1. 1L PbSnSeTe (SnS-type, top Sn/Se, bottom Pb/Te), uniform polarization reversal at fixed lattice: r2SCAN (remark: not checked against measurements) polarization switching barrier 94.04 meV per 4-atom cell